Simulation summary

Sn2CuLa8 in P-1, Pb on the Sn site (PbSn), 1 in 6 by BEEF-vdW -> density of electronic states g(E) within roughly 0.4 eV on either side of the Fermi level 1.272 states/eV per atom
Cu2Co in P-6m2, (11-20)-oriented surface, 4.9 Å film by DFT-HSE06 -> magnetic moment per atom 0.67 μB/atom
InZnIr4Sc8 in C2/m by DFT (LDA) (remark: doubtful: it includes the strain energy of another functional's geometry) -> energy of mixing ΔE_mix (reference states: Sc4Ir2In and Sc4Ir2Zn, both in space group R-3m) 7.283 meV per atom
Ga2In2N3As in Cm, (010)-oriented surface, 3.4 Å film by DFT-PBEsol -> CBM depth below vacuum 3.69 eV
SnCu2P2 in P-3m1, (10-11)-oriented surface, 8.8 Å film by DFT (LDA) (remark: doubtful: it includes the strain energy of another functional's geometry) -> γ_surf 0.65 J/m^2
zinc blende ZnS in F-43m, Rh on the Zn site (RhZn), 3.7% Rh by DFT-PBEsol -> total magnetization of the cell 3 μB, largest single-site spin moment (m_max) 1.481 μB
CrRuO4 in Cmmm by DFT-PBEsol -> ΔEf -1.51 eV atom⁻¹
Pt2Se3Te in C2/m, ultrathin sheet, 2 layers by DFT-HSE06 -> theoretical direct gap Eg,dir 0.919 eV